First-principles data

Within DFT (r2SCAN), an O atom (bonded to 3 Zn; 3.39 Å from the defect) at an O vacancy holding two H (charge 0; as two H on metals; the missing O was bonded to 4 Zn; nearest metals Zn at 1.7 Å, Zn at 1.8 Å, Zn at 2.8 Å, Zn at 2.9 Å and Zn at 3.7 Å) in Ga-Zn-O in the amorphous phase (Ga:Zn at. ratio 1:5) (remark: not checked against measurements; a learned potential made the glass; with the core hole its sign may differ) is found to have an initial-state contribution to the O 1s binding energy shift from the average over O atoms in the defect-free film of -0.83 eV and a defect-induced initial-state shift in the O 1s binding energy of the same atom of 0.11 eV.

Within hybrid DFT (HSE06), orthorhombic MgNi2P (No. 62) (r2SCAN structure, axes c < b < a) is found to have an areal ballistic conductance for transport normal to the (111) plane of 0.303 ×10¹⁵ S/m².